Computed values

## 4H-SiC, gold at the silicon position (Au_Si), at the h site of Si, total magnetic moment 2 μ_B for q = -1 and 1 μ_B for q = -2
DD-r²SCAN results
mass-weighted displacement ΔQ between the charge states (-1/-2): 1.18 amu^½ Å
largest displacement of an atom between the charge states (-1/-2): 0.07 Å

## m-HfO₂, tin at the hafnium position neighboring the oxygen vacancy (Sn_Hf–V_O), 3-fold Hf-coordinated O site, mean distance 2.08 Å, total magnetic moment 1 μB for q = -1 and 0 μB for q = -2
DD-r²SCAN results
mass-weighted displacement ΔQ between the charge states (-1/-2): 2.16 amu^½ Å
largest displacement of an atom between the charge states (-1/-2): 0.15 Å

## diamond cubic Si (Fd-3m), Ge on Si's site next to a vacancy of Si, net spin 1 μB at charge -1 and 0 μB at charge -2, in a metastable form at charge -1
HSE06 results
mass-weighted displacement ΔQ between the charge states (-1/-2): 6.12 amu^½ Å
largest displacement of an atom between the charge states (-1/-2): 0.73 Å

## interstitial H near the a-SiO₂/a-InGaZnO₄ interface (model 2), within amorphous InGaZnO₄, 0.6 Å off interface 1, attached to 1 O in charge state q = +1, to 1 In and 1 Zn in charge state q = -1
HSE06 results
remark: one site in one model; one charge is only metastable; the glass itself may hold the carrier; includes a wider rearrangement of the stack; this method missed its lab check; includes rebonding
mass-weighted displacement ΔQ between the charge states (+1/-1): 16.3 amu^½ Å

## an O vacancy near the interface of amorphous Al2O3 on amorphous InGaZn4O7, 1.4 Å into the amorphous InGaZn4O7 from interface 2, at a site bonded to 2 In + 2 Zn
HSE06 results
remark: one site in one model; the glass itself may hold the carrier; not converged with the cell's size; a lower structure may be missing; this method missed its lab check; includes rebonding
mass-weighted displacement ΔQ between the charge states (+2/0): 13.6 amu^½ Å

## wurtzite GaN (P6₃mc, No. 186), interstitial tungsten (Wᵢ), total magnetization (μB): 1 for q = +5, 0 for q = +4
r2SCAN results
remark: an unsure charge correction; one charge would lose its carrier to a band
mass-weighted displacement ΔQ between the charge states (+5/+4): 1.81 amu^½ Å
largest displacement of an atom between the charge states (+5/+4): 0.11 Å

## α-quartz SiO₂, interstitial fluorine neighboring interstitial hydrogen (Fᵢ–Hᵢ), total magnetic moment 1 μB for q = +1 and 0 μB for q = 0, metastable configuration at q = 0
DD-r²SCAN results
mass-weighted displacement ΔQ between the charge states (+1/0): 2.25 amu^½ Å
largest displacement of an atom between the charge states (+1/0): 0.19 Å

## bixbyite In2O3 (Ia-3), interstitial O, net spin 1 μB at charge +1 and 0 μB at charge 0
HSE06 results
mass-weighted displacement ΔQ between the charge states (+1/0): 2.94 amu^½ Å
largest displacement of an atom between the charge states (+1/0): 0.27 Å

## beta-Ga₂O₃, nickel at the gallium position (Ni_Ga), 6-fold O-coordinated Ga site, mean distance 2.00 Å, total magnetic moment 1 μB for q = 0 and 2 μB for q = -1
HISS results
mass-weighted displacement ΔQ between the charge states (0/-1): 2.06 amu^½ Å
largest displacement of an atom between the charge states (0/-1): 0.18 Å

## β-Si₃N₄, rhenium at the silicon position (Re_Si), total magnetization (μB): 2 for q = +1, 1 for q = 0
HSE06 results
mass-weighted displacement ΔQ between the charge states (+1/0): 1.72 amu^½ Å
largest displacement of an atom between the charge states (+1/0): 0.11 Å

## zircon-type HfSiO₄, silicon vacancy (V_Si), total magnetic moment 1 μB for q = -3 and 0 μB for q = -4, metastable configuration at q = -3
DD-r²SCAN results
remark: one charge is never the lowest (negative U); an unsure charge correction
mass-weighted displacement ΔQ between the charge states (-3/-4): 3.39 amu^½ Å
largest displacement of an atom between the charge states (-3/-4): 0.18 Å

## zinc-blende Si₀.₅Ge₀.₅, boron at the germanium position neighboring the silicon vacancy (B_Ge–V_Si), ordered-alloy cell, N↑ − N↓ equivalent to 2 μB with defect charge -1 and 1 μB with defect charge -2
HISS results
remark: the spin is unsure; the pair isn't bound at some charges
mass-weighted displacement ΔQ between the charge states (-1/-2): 2.71 amu^½ Å
largest displacement of an atom between the charge states (-1/-2): 0.15 Å

## O-vacancy defect near the interface of an amorphous HfO₂ film on amorphous In₃GaZn₂O₈, d = 6.4 Å from interface 1 into a-In₃GaZn₂O₈, first shell 1 Ga / 2 In / 1 Zn
HSE06 results
remark: one site in one model; one charge is only metastable; the glass itself may hold the carrier; a lower structure may be missing; this method missed its lab check; includes rebonding
mass-weighted displacement ΔQ between the charge states (+2/0): 20.7 amu^½ Å

## Ge-I, substitutional osmium atom (Os_Ge), total magnetization (μB): 0 for q = 0, 1 for q = -1
HSE06 results
mass-weighted displacement ΔQ between the charge states (0/-1): 2.73 amu^½ Å
largest displacement of an atom between the charge states (0/-1): 0.12 Å

## interstitial-type H defect near the boundary of non-crystalline Al₂O₃ on non-crystalline SiO₂, distance to interface 2 = 1.5 Å, in a-SiO₂, CN(O) = 1 at q = +1, CN(Al) = 1 at q = -1
HSE06 results
remark: one site in one model; one charge is only metastable; this method missed its lab check; includes rebonding
mass-weighted displacement ΔQ between the charge states (+1/0): 10.2 amu^½ Å

## V_O near the SiO₂/GaN(1-100) interface, a-SiO₂ side, 1.4 Å from interface 2, site with 2 Si nearest neighbors
HSE06 results
remark: one site in one model; this method missed its lab check; includes rebonding
mass-weighted displacement ΔQ between the charge states (+2/0): 13.5 amu^½ Å